First-principles data

compound, symmetry, system, functional, remark, result
tetragonal Zn3CoN, P4/mmm, -, r²SCAN, -, volume per atom 12.4 Å^3/atom
RaCd2Bi2, P-3m1, -, HISS, -, volume per atom 35.7 Å^3/atom
rhombohedral In2Sb2S3Se3, R3m, ε_biax = +2% in the (0001) plane, DSH, -, calculated direct band gap 1.445 eV
D019 Mg3Y, P63/mmc, -, r2SCAN+SOC, -, calculated energy band gap 0.00 eV
TeS2, R-3m, -, HSE06+D3, doubtful: two programs disagree under rev-vdW-DF2, total energy with respect to the C2 structure 122.8 meV/atom
tetragonal Zr3CuZn2, P4/mmm, cell parameters taken from Ti3CuZn2, r²SCAN, -, mean density of states in a window of roughly ±0.2 eV centred on EF 0.724 states/eV per atom
BeLi2SnS4, I-4, -, r²SCAN, -, harmonic average of the effective mass of holes over crystal directions 0.672 m_e
rhombohedral Ba2OS, R-3m, -, LDA, doubtful: it includes the strain energy of another functional's geometry, formation enthalpy -2.41 eV/atom
SiSn, P63mc, -1% biaxial strain in the (0001) plane, MS-PBEl, -, volume per atom 27.1 Å^3/atom
monoclinic Cd6SeSTe4, C2, -, r²SCAN, -, formation enthalpy -0.52 eV/atom
tetragonal MoCuZn, P4mm, -, HSE06, -, mean density of states in a window of roughly ±0.2 eV centred on EF 0.394 states/eV per atom
tetragonal InGaSe2, I4/mcm, cell parameters taken from InGaTe2, PBEsol, doubtful, lowest Γ-point phonon frequency excluding acoustic modes (imaginary reported as negative) -40.13 cm-1
tetragonal NbSiBi, P4/nmm, -, PBEsol, -, mean density of states in a window of roughly ±0.2 eV centred on EF 0.286 states/eV per atom; polycrystalline shear modulus in the Voigt-Reuss-Hill approximation 87.82 GPa; Hill Young's modulus EH 213.7 GPa; elastic constant C11 224.6 GPa; elastic constant C12 92.18 GPa; elastic constant C13 78.24 GPa
cubic Ca2ScRuO6, Fm-3m, -, rMS-RPBEl, not the ground state, formation enthalpy -2.25 eV/atom
tetragonal TaNi6In, P4/mmm, -, PBEsol+DMFT, -, calculated energy band gap 0.00 eV
hexagonal Mo2Ir, P-6m2, -, LDA, doubtful: it includes the strain energy of another functional's geometry, formation enthalpy -0.01 eV/atom